Simulation summary

isolated K⁰–Ir⁰ atom pair, zero of energy at infinitely separated atoms, lowest electronic state obtained
functional: scalar-relativistic r²SCAN
remark: not checked against measurements; lacks spin-orbit coupling, which matters here
interatomic potential at 1 Å: 139.3 eV
interatomic potential at 1.1 Å: 86.98 eV
interatomic potential at 1.2 Å: 54.58 eV
interatomic potential at 1.3 Å: 33.95 eV
interatomic potential at 1.4 Å: 20.69 eV
interatomic potential at 1.5 Å: 12.24 eV

GaEt3 adsorbed on bare bixbyite Y2O3(111), coverage 0.52 per nm², intact
functional: r²SCAN+rVV10
min. d(C–Y), adsorbate C to surface Y: 2.83 angstrom
min. d(Ga–O), adsorbate Ga to surface O: 1.94 angstrom
largest change in gallium-carbon bond length on adsorption: 0.089 angstrom
largest change in carbon-hydrogen bond length on adsorption: 0.012 angstrom